| compound | space group | system | method | remark | result |
|---|---|---|---|---|---|
| Tl2CO | P3m1 | - | GGA-PBE | - | density of states within about 0.2 eV of the Fermi level 0.224 states/eV per atom; mean Fermi velocity 4.237 10⁵ m/s |
| WNb₃ | P4/mmm | - | PW91 | - | density of states within about 0.2 eV of the Fermi level 1.150 states/eV per atom |
| TaMo | Cmmm | - | r²SCAN | - | density of states within about 0.2 eV of the Fermi level 0.714 states/eV per atom; mean Fermi velocity 6.529 10⁵ m/s |
| 1T-platinum diselenide | - | uniaxial [0001] strain of -2% | rev-vdW-DF2 | - | density of states within about 0.2 eV of the Fermi level 0.226 states/eV per atom; mean Fermi velocity 4.279 10⁵ m/s; energy relative to the unstrained cell 0.900 meV/atom; uniaxial stress, positive in tension -0.689 GPa |
| chromium(III) telluride | R3̄ | - | r²SCAN+rVV10 | doubtful | density of states within about 0.2 eV of the Fermi level 0.203 states/eV per atom; spin polarisation near the Fermi level 59.01 % |
| CoCu₃Al₃ | Imm2 | (100) in-plane biaxial strain of +0.75% | GGA-PBEsol | - | density of states within about 0.2 eV of the Fermi level 0.389 states/eV per atom; energy relative to the unstrained cell 0.565 meV/atom |
| Cs₂InBiCl₆ | P4/mmm | using the Cs₂AuBiCl₆ cell parameters | revPBE+D3(BJ) | doubtful | density of states within about 0.2 eV of the Fermi level 0.158 states/eV per atom |
| TiCo | P-6m2 | - | GGA-PBEsol | - | density of states within about 0.2 eV of the Fermi level 1.361 states/eV per atom; mean Fermi velocity 2.210 10⁵ m/s |
| HfTiN2 | Pmmn | +3% biaxial strain in the (001) plane | GGA-PBEsol | - | density of states within about 0.2 eV of the Fermi level 0.387 states/eV per atom; energy relative to the unstrained cell 30.96 meV/atom; mean in-plane stress, positive in tension 15.61 GPa |
| Mo₂Rh | Fm3̄m | - | LDA | - | density of states within about 0.2 eV of the Fermi level 1.178 states/eV per atom; mean Fermi velocity 3.549 10⁵ m/s |
| NbZrO₄ | P4/mmm | uniaxial [110] strain of +1.2% | TPSS | - | density of states within about 0.2 eV of the Fermi level 0.725 states/eV per atom |
| HfMoN₂ | P6̄m2 | - | GGA-PBEsol | - | density of states within about 0.2 eV of the Fermi level 0.614 states/eV per atom |
| TaVH | Cm | +1.5% biaxial strain in the (001) plane, other dimensions held | rSCAN | - | density of states within about 0.2 eV of the Fermi level 0.614 states/eV per atom; mean Fermi velocity 4.483 10⁵ m/s |
| Zn₃SSe₂ | Immm | - | LDA | - | density of states within about 0.2 eV of the Fermi level 0.314 states/eV per atom |
| Sc2CuS3Se | P-6m2 | +1.5% uniaxial strain along [11-20], other dimensions held | PBE+D3(BJ) | - | density of states within about 0.2 eV of the Fermi level 0.326 states/eV per atom; spin polarisation near the Fermi level -46.11 %; largest spin moment on one atom 0.156 μB; energy relative to the unstrained cell 1.587 meV/atom; uniaxial stress, positive in tension 1.735 GPa |
| IrInP | F4̄3m | - | GGA-PBE | - | density of states within about 0.2 eV of the Fermi level 0.535 states/eV per atom; mean Fermi velocity 5.570 10⁵ m/s |